Calculations on Ga2Se5 [C2/m] with a fit to the RPA's screening (on r2SCAN's bands) yield a screening parameter μ of 1.20 Å⁻¹.